Computed values

ωB97M-V//ωB97X-D3(BJ) predicts that the gas-phase dissociation HNMe2⁺ → NMe2 + H⁺ (parent molecule: dimethylamine) (remark: not checked against measurements) has an energy of dissociation at 0 K of 9.18 eV.

ωB97M-V//ωB97X-D3(BJ) predicts that Br atom loss from gas-phase HfBr$_{3}$⁻ to give HfBr$_{2}$⁻ (remark: not checked against measurements) has an energy of dissociation at 0 K of 4.31 eV.

ωB97M-V//ωB97X-D3(BJ) predicts that the gas-phase dissociation MgEt(NH2)⁺ → MgEt⁺ + NH2 (remark: not checked against measurements) has an energy of dissociation at 0 K of 1.90 eV.

ωB97M-V//ωB97X-D3(BJ) gives the gas-phase dissociation B(CF3)3⁺ (rearranged) → B(CF3)2⁺ (rearranged) + CF3 (remark: not checked against measurements; the ion is at best metastable) an energy of dissociation at 0 K of -0.31 eV.

ωB97M-V//ωB97X-D3(BJ) gives the gas-phase dissociation La(tBu)Cl2⁻ → LaCl2⁻ + tBu (remark: not checked against measurements) an energy of dissociation at 0 K of 2.24 eV.

ωB97M-V//ωB97X-D3(BJ) predicts that the gas-phase dissociation Ni(CO)(PMe3)⁺ → Ni(PMe3) + CO⁺ (remark: not checked against measurements; the double hybrid and the other functionals disagree; a ground state's spin is unsure) has an energy of dissociation at 0 K of 10.34 eV.

ωB97M-V//ωB97X-D3(BJ) predicts that the gas-phase dissociation Ir(allyl)(CO)⁺ → Ir(allyl) + CO⁺ (remark: not checked against measurements) has an energy of dissociation at 0 K of 9.38 eV.

ωB97M-V//ωB97X-D3(BJ) gives O atom loss from gas-phase POCl$_{3}$⁻ to give PCl$_{3}$⁻ (remark: not checked against measurements) an energy of dissociation at 0 K of 5.56 eV.

ωB97M-V//ωB97X-D3(BJ) gives F atom loss from gas-phase HfF$_{3}$(OH)⁻ to give HfF$_{2}$(OH)⁻ (remark: not checked against measurements) an energy of dissociation at 0 K of 6.01 eV.

ωB97M-V//ωB97X-D3(BJ) gives the dissociation of gas-phase SbO$_{2}$Br⁺ into SbO$_{2}$⁺ and Br (remark: not checked against measurements; unsure, as CCSD(T) disagrees; a ground state's spin is unsure) an energy of dissociation at 0 K of 1.23 eV.

ωB97M-V//ωB97X-D3(BJ) predicts that the gas-phase dissociation MoFCl5⁺ → MoFCl4 + Cl⁺ (remark: not checked against measurements; far from the other functionals) has an energy of dissociation at 0 K of 3.88 eV.

ωB97M-V//ωB97X-D3(BJ) gives F atom loss from gas-phase MoH$_{2}$F$_{3}$⁻ to give MoH$_{2}$F$_{2}$⁻ (remark: not checked against measurements; a ground state's spin is unsure) an energy of dissociation at 0 K of 5.13 eV.